## Zn at the [1-10]-tilt Σ3 (111) symmetric grain boundary in bcc Mo, occupying Mo lattice sites, 2.91 solutes per nm²
r2SCAN + Landauer transport results
remark: this method missed its lab check on pure metals' clean boundaries; may not be converged
specific resistance added to the clean boundary's: 0.074 fΩ m²
specific resistance: 0.860 fΩ m²
mean electron reflection probability: 51.0 %
Landauer conductance per area: 0.5929 ×10¹⁵ S/m²

## (0001) face of ruthenium with 25% of its hcp hollows filled by oxygen in a 2×2 superstructure, C atom (bonded to 2 H and 2 C; one of 2 alike) of intact adsorbed BuOH, surface concentration Γ = 0.99 nm⁻²
r2SCAN ΔSCF on r2SCAN+rVV10 geometries results
remark: its lab check passed, but had no case like this; the hole is probably overscreened in this small cell
core-level C 1s binding energy (from the Fermi level, calibrated to one measured line): 284.60 eV

## unsaturated Si bond (backing atoms Ge, Ge, O) in the vicinity of the boundary between HfO2/SiO2 and Si0.75Ge0.25(001) constrained to the Si in-plane lattice parameter, 0.4 Å into the Si0.75Ge0.25 from interface 4, the lower (001) face of Si0.75Ge0.25 against SiO2, total charge 0, reaction: among the atoms of Si-H + HCl, a step that breaks Si-H, O-H and Hf-Cl and forms Si-Cl and H-H
HISS results
remark: one path at one site in one model; a more direct path may be much lower; not checked against measurements
energy of the transition state relative to the neutral passivated site alone and HCl in the gas: 0.89 eV

## polar orthorhombic (Pca21) ZrO2 with Al on 3.12% of the cation sites, Ga on 3.12% of the cation sites and compensating vacancies on 1.56% of the O sites, stress-free, one quasi-random Zr30AlGaO63 cell, single domain, axis 1 the long one and 3 along the polarization as counted from fluorite
DFT-r2SCAN results
remark: not checked against measurements
elastic constant C11: 301 GPa
elastic constant C22: 374 GPa
elastic constant C33: 387 GPa
elastic constant C23: 129 GPa
elastic constant C13: 93 GPa
elastic constant C12: 118 GPa

## polar orthorhombic Hf0.5Zr0.5O2 whose cation sites are 6.25% Y and 3.12% Ti, with 1.56% of the O sites vacant to compensate, σ = 0, one Zr15Hf14Y2TiO63 SQS supercell, coherent polarization reversal with polar/spacer layer exchange
DFT (LDA) results
remark: not checked against measurements
switching barrier: 28.7 meV per formula unit
energy of the reversed state relative to the start, with the dopants left in place: 10.1 meV per formula unit
spontaneous polarization (half the charge switched along c): 50.7 μC/cm²

## adsorbed BCl3 on amorphous InGaZnO4 at an OH coverage of 6.9 groups per nm², molecular adsorbate, areal density 0.86 nm⁻²
RPBE-D3//r2SCAN+rVV10 results
remark: not checked against measurements; one small patch, and a learned potential made the glass; the surface is metastable, as it has a lower form; a bond of the surface opens
adsorption energy (negative if bound): -1.89 eV

## step in which adsorbed NH3 and adsorbed O react to give adsorbed NH2 and adsorbed OH on Ir(111)
r2SCAN+rVV10//rev-vdW-DF2 results
remark: the same calculation in rev-vdW-DF2 missed its lab check
activation barrier from the separately adsorbed reactants: 1.13 eV

## an isolated pair of neutral F and Ge atoms, lowest electronic state found, relative to the separate atoms
scalar-relativistic LDA results
remark: not checked against measurements
interaction energy (0.45 Å apart): 778.6 eV
interaction energy (0.5 Å apart): 567.9 eV
interaction energy (0.6 Å apart): 321.1 eV
interaction energy (0.7 Å apart): 192.1 eV
interaction energy (0.8 Å apart): 114.4 eV
interaction energy (0.9 Å apart): 64.57 eV

## baddeleyite (ZrO2), Ru_Zr, net spin moment: 2 μB for charge 0, 1 μB for charge -1
DFT-r2SCAN results
remark: this method missed its lab check
transition level above valence band (0/-1): 2.25 eV
transition level below conduction band (0/-1): 1.90 eV

## the reaction N2H4* → NH2NH* + H* on Rh(111) precovered with 6.0 Cl per nm², 1.01 nm² cell
rev-vdW-DF2 results
remark: this method missed its lab check on clean surfaces' barriers; any barrier to entering the layer is left out
energy of the transition state relative to the gas-phase reactant: -0.55 eV

## the aqueous cleavage of the Si-Si bond of Si(OSiH3)(SiH3)(OH)-SiH3 (a cluster model of silicon with oxygen) by OH⁻, 3 further explicit waters, etchant at 1 mol/L, associative path
PBE0-D3(BJ)/SMD//B3LYP-D4 results
remark: this method missed its lab check
Gibbs energy barrier at 25 °C (largest rise from the reactants or any minimum reached first): 53.6 kJ/mol
log10 of the Eyring rate per bond in s⁻¹ (25 °C, 1 mol/L of etchant): 3.4

## CH3CH2C surface species on C54-TiSi2(131) with Si and Ti in the outermost layer (axis lengths a < b < c)
rev-vdW-DF2 results
shortest bond from adsorbate C to surface Si: 1.84 Å
shortest bond from adsorbate C to surface Ti: 2.38 Å
C-C bond length within the adsorbate: 1.53 Å
longest C-H bond length within the adsorbate: 1.12 Å